Simulation summary

formula & space group & system & method & remark & result \\
\hline
SrSc2HfO6 & P-3m1 & - & r2SCAN & - & hole mass (harmonic mean over directions) 1.760 m_e; shear modulus (Hill average) 52.80 GPa; Young's modulus (Hill average) 142.2 GPa; elastic constant C11 213.5 GPa; elastic constant C12 111.0 GPa \\
RuNa$_2$O$_2$Cl$_4$ & No. 139 & - & r2SCAN+D3(BJ) & - & calculated band gap 1.82 eV \\
Al$_2$CO (aluminum monoxycarbide) & No. 122 & - & PBEsol & - & electron effective mass 0.37 electron masses \\
Al$_3$GaAs$_3$Sb & No. 8 & -1.5% biaxial (100) strain at constant perpendicular cell length & HSE06 & - & lowest optical phonon at the zone centre (negative if imaginary) 58.84 cm⁻¹ \\
CaGeCl4 & C2/m & - & r2SCAN & - & hole mass (harmonic mean over directions) 1.187 m_e \\
Sn$_2$AgMgSr & No. 119 & uniaxial strain ∥ [001]: -1.5% & HSE06 & - & lowest optical phonon at the zone centre (negative if imaginary) 40.42 cm⁻¹ \\
F2 Ga1 O6 Sc1 Se2 & No. 6 & - & r2SCAN & doubtful & hole mass (harmonic mean over directions) 2.236 m_e \\
Bi12SnO20 & I23 & -2.4% uniaxial strain along [111] & r2SCAN & - & lowest optical phonon at the zone centre (negative if imaginary) 45.65 cm⁻¹ \\